With PBEsol, we obtain for terbium arsenide [Fm-3m] (+0.5% uniaxial strain along [110]) a net spin moment of 2.99 Bohr magnetons per atom.

With HSE06@PBE, we obtain for Ca2HgB2O6 [R-3m] a calculated energy gap of 2.97 eV.

With PBE, we obtain for RbZrFeAs2 [I-4m2] (no spin) (remark: doubtful: it includes the strain energy of another functional's geometry) a relative energy vs. the run started from ferromagnetic order of 878.6 meV per Fe atom.

Calculations on CuPt-ordered In2PAs [R3m] with PET-OMat-S (machine-learned potential) yield a G_Hill of 28.63 GPa, an isotropic Young's modulus in the Voigt–Reuss–Hill (VRH) scheme of 72.72 GPa, an elastic stiffness c11 of 96.86 GPa, an elastic stiffness c12 of 33.60 GPa, an elastic stiffness c13 of 27.54 GPa and an elastic stiffness c33 of 103.6 GPa.